First-principles data

- cesium tetrabromogallate (CsGaBr$_{4}$) (space group No. 62), (100) surface plane, 12.2 Å thick film: PBEsol electron affinity (EA) 3.4 eV
- ScZr7 (space group Immm), (100) surface, 7.8 Å film: PBEsol work function φ 3.3 eV
- (10-10)-oriented ScZnIn surface (space group No. 189), 19.7 Å thick film: SevenNet-l3i5 (machine-learned potential) surface energy per unit area 0.9 J/m^2
- (11-20)-oriented WMoCr surface (space group No. 156), 6.5 Å thick film: HSEsol+SOC (remark: doubtful: it includes the strain energy of another functional's geometry) surface energy per unit area 3.8 J/m^2
- Sc$_{2}$Mn$_{3}$Al (space group No. 166): MS-PBEl density of states N(E) averaged over approximately E$_{F}$ ± 0.4 eV 0.839 states/eV per atom
- Ti2Ta4Nb (space group P-1), neutral Ta-on-Nb antisite, 35-atom cell: r²SCAN density of states N(E) averaged over approximately E$_{F}$ ± 0.4 eV 1.319 states/eV per atom
- TiNb4 (space group I4/m): HSE03 density of states N(E) averaged over approximately E$_{F}$ ± 0.4 eV 1.247 states/eV per atom
- mercury(II) selenide (HgSe) (space group No. 62), nanosheet, number of layers: 3: SevenNet-l3i5+D3(BJ) (machine-learned potential) cleavage energy 0.5 J/m^2
- MgYScAl (space group No. 216), neutral Al$_\text{Y}$, pure-element reservoirs, 32-atom supercell: MACE-MPA-0 (machine-learned potential) E$_{form}$ 0.9 eV
- Ca2MnI6, Ag substituting for Mn in a sheet, 1 in 4: r2SCAN+rVV10 total spin moment m$_{s}$ of the cell 16 μB, largest on-site spin moment 4.655 μB
- SiGe (space group Cm): r²SCAN formation energy from the elements 0.0 eV atom⁻¹
- stannite Cu2CdGeSe4 (space group I-42m), Rh substituting for Cd, 1 in 5: MACE-MPA-0+D3(BJ) (machine-learned potential) energy of substitution 1.4 eV